ordered SnGe$_{0.5}$Si$_{1.5}$N$_4$ (Pm, #6) by PBE -> mean electron effective mass 0.32 electron masses